First-principles data

rSCAN gives hexagonal CaRh3Ge2 in P6/mmm, no. 191 (-1% uniaxial strain along [0001]) (remark: doubtful: the k-mesh, or the interpolation on it, may be too coarse) an average DOS within approximately ±0.2 eV of the Fermi level of 0.295 states/eV per atom.

MACE-MPA-0 (machine-learned potential) predicts that cubic V4N in Pm-3m, no. 221 (+1% biaxial strain in the (110) plane) has an elastic strain energy of 1.130 meV atom⁻¹ and a mean in-plane stress (negative in compression) of 1.485 GPa.

r2SCAN meta-GGA predicts that rhombohedral Zr2GaB in R-3m, no. 166 has an average DOS within approximately ±0.2 eV of the Fermi level of 0.429 states/eV per atom and an average Fermi velocity of 5.035 10⁵ m/s.

MS2 predicts that tetragonal Li2TlICl2 in I-42m, no. 121 has a calculated Eg (direct) of 3.468 eV.